First-principles data

| Compound | Space group | Functional | V/N [Å³/atom] |
|---|---|---|---|
| tetragonal In₄C₂SSe | I-4, tetragonal | LDA | 20.4 |